Computed values

Q: What does r2SCAN+rVV10 give for the reaction 1/2 Br2(g) → Br(surface) on Br-adsorbed TiN(100) (θ = 11.2 Br/nm², initially adsorbate-free surface) (0.71 nm² supercell) (remark: not checked against measurements; a rebuilt layer, which a real surface needn't reach)?
A: The mean reaction energy (from zero up to this coverage) is -1.61 eV and the mean reaction energy (from 8.4 per nm² up to this coverage) is -0.74 eV.

Task: estimate the r2SCAN result for silver at a substitutional site in germanium-I.
Answer: distance from the Ag atom to its nearest neighbour, Ge (charge -2) 2.41 Å and displacement of the Ag atom from the lattice site (charge -2) 0.04 Å

Q: What does HSE06 on r2SCAN geometries give for a Zn atom (bonded to 4 O; 3.60 Å from the defect) at interstitial H (charge +1; as a hydroxyl; nearest metals Ga at 2.5 Å, Zn at 2.5 Å, Zn at 2.5 Å, Zn at 2.6 Å and Ga at 3.0 Å) in InGaZnO4 with an amorphous structure (remark: such values missed their lab check; a learned potential made the glass)?
A: The quadrupole coupling C_Q of ⁶⁷Zn is 25.0 MHz.

Q: What does r2SCAN give for an O atom (bonded to 2 In and 1 Ga; 3.37 Å from the defect) at an O vacancy (charge +2; the missing O was bonded to 2 In, 1 Ga and 1 Zn; nearest metals Ga at 2.0 Å, In at 2.1 Å, In at 2.5 Å, Zn at 2.6 Å and Zn at 3.2 Å) in amorphous 4:2:3 indium-gallium-zinc oxide (remark: such values missed their lab check; a learned potential made the glass)?
A: The quadrupole coupling C_Q of ¹⁷O is 3.73 MHz and the field-gradient asymmetry η is 0.76.